compound & symmetry & case & method & remark & mean Fermi velocity [×10⁵ m/s] \\
\hline
MgZr2 & R-3m & r2SCAN structure & r2SCAN & - & 5.01 \\
NbNiTe5 & Cmcm & r²SCAN geometry, a < b < c setting & LAK & without dispersion, so weakly bound layers or chains may lie too far apart & 6.68 \\
B33 ZrNi & Cmcm & r2SCAN structure, axes a < c < b & HSE06 & the lattice has imaginary phonons at 295 K in one or more functionals & 5.31 \\
YCoC2 & Amm2 & r2SCAN structure, axes a < b < c & LAK & - & 2.66 \\
δ′-NbN & P6_3/mmc & relaxed using the r2SCAN functional & PBEsol & - & 4.88 \\
YNiSn & Pnma & r2SCAN cell and atomic positions, with c > a > b & LAK & - & 4.56 \\
LaIr2 & Fd-3m & relaxed using the r2SCAN functional & PBEsol & - & 3.76 \\
YNi2Si2 & I4/mmm & relaxed using the r2SCAN functional & PBEsol & - & 5.19 \\
LiMo6S8 & R-3 & r2SCAN structure & PBEsol & - & 2.17 \\
Nb4B3C2 & Cmcm & crystal structure from r2SCAN, cell edges c, a, b in order of increasing length & PBEsol & - & 5.57 \\
WNiP2 & P63/mmc & r2SCAN structure & LAK & - & 5.18 \\
hexagonal WC & - & relaxed using the r2SCAN functional & PBEsol & - & 5.50 \\
NiZnSb & F-43m & r2SCAN structure & r²SCAN+SOC & - & 9.01 \\
L21 ScPd2Ga & - & relaxed using the r2SCAN functional & r²SCAN+SOC & the lattice has imaginary phonons at 295 K in one or more functionals & 6.80 \\
Ba5Ga5Sn & P-6m2 & relaxed using the r2SCAN functional & PBEsol & - & 4.49 \\
Ti3Ni4 & R-3 & relaxed using the r2SCAN functional & HSE06 & - & 2.99 \\
NiAs-type ScTe & - & relaxed using the r2SCAN functional & PBEsol & without dispersion, so weakly bound layers or chains may lie too far apart & 3.59 \\
rock salt ZrAs & - & relaxed using the r2SCAN functional & LAK & the lattice has imaginary phonons at 295 K in one or more functionals & 8.01 \\
B2 LaMg & - & relaxed using the r2SCAN functional & r²SCAN+SOC & - & 4.14 \\
LuNiGa2 & Cmcm & r2SCAN structure, axes a < c < b & HSE06 & - & 7.05 \\
Ni12P5 & I4/m & relaxed using the r2SCAN functional & HSE06 & - & 4.25 \\
LiNi2Si & Fm-3m & relaxed using the r2SCAN functional & HSE06 & - & 8.16 \\
La3Tl5 & Cmcm & r2SCAN cell and atomic positions, with c > a > b & r²SCAN+SOC & - & 2.73 \\
Ta5As4 & I4/m & relaxed using the r2SCAN functional & r2SCAN & - & 4.30 \\